Calculated properties

Formula, Space group, System, Functional, Remark, Result
Ru3PtGeSi3, -, "(110)-oriented film, approximately 11 Å thick, with Pb on the outermost Si sites", HISS, doubtful, density of states within about 0.2 eV of the Fermi energy 0.266 states/eV per atom
LaAu2GaSn, P4/nmm, -, HISS+SOC, -, density of states within about 0.2 eV of the Fermi energy 0.280 states/eV per atom
Fe2PdNi6, C2/m, -, r2SCAN, -, density of states within about 0.2 eV of the Fermi energy 0.818 states/eV per atom; spin polarization ratio near the Fermi energy -68.58 %; maximum atom-resolved spin moment 3.111 μB
MgY5Sc4 (1 1 0) surface, P4/mmm, slab thickness = 4.9 Å, PBEsol, -, density of states within about 0.2 eV of the Fermi energy 2.595 states/eV per atom
MoPd3 (11-20) surface, R-3m, slab thickness = 11.0 Å, r2SCAN+rVV10+SOC, -, density of states within about 0.2 eV of the Fermi energy 0.923 states/eV per atom
CeNiSb2, P4/nmm, -, PBEsol, -, density of states within about 0.2 eV of the Fermi energy 1.215 states/eV per atom
Ba2AuCu, Fm-3m, -, HSE12s, -, density of states within about 0.2 eV of the Fermi energy 0.833 states/eV per atom; Fermi velocity averaged over the Fermi surface 5.545 10⁵ m/s
Ti2WAl (1 1 0) surface, P4/mmm, slab thickness = 6.8 Å, LDA, -, density of states within about 0.2 eV of the Fermi energy 1.264 states/eV per atom
Mg5Rh6Te (0 1 0) surface, Cmmm, slab thickness = 13.1 Å, BEEF-vdW, -, density of states within about 0.2 eV of the Fermi energy 0.417 states/eV per atom
BaIrAs2 (1 0 0) surface, Cmcm, slab thickness = 11.5 Å, r2SCAN+D3(BJ)-ATM+SOC, -, density of states within about 0.2 eV of the Fermi energy 0.434 states/eV per atom
RhPt, P4/nmm, -, r2SCAN+SOC, -, density of states within about 0.2 eV of the Fermi energy 1.438 states/eV per atom; Fermi velocity averaged over the Fermi surface 3.448 10⁵ m/s
La3Bi2Se (10-10) surface, P-3m1, slab thickness = 11.7 Å, PBEsol, -, density of states within about 0.2 eV of the Fermi energy 0.733 states/eV per atom
EuIrSn2 (0 1 0) surface, Cmcm, slab thickness = 16.5 Å, HSE06, -, density of states within about 0.2 eV of the Fermi energy 0.352 states/eV per atom; spin polarization ratio near the Fermi energy 5.86 %; maximum atom-resolved spin moment 6.985 μB
ZrB12, Fm-3m, "(001) surface, 3.7 Å film", HSE06, -, density of states within about 0.2 eV of the Fermi energy 0.364 states/eV per atom
Ba2Ca3Ag2, C2/m, "(110) surface, 12.6 Å film", PBEsol, -, density of states within about 0.2 eV of the Fermi energy 0.944 states/eV per atom
Mg3Gd (1 1 0) surface, Fm-3m, slab thickness = 7.7 Å, optB86b-vdW+U+SOC, not the ground state; doubtful, density of states within about 0.2 eV of the Fermi energy 0.828 states/eV per atom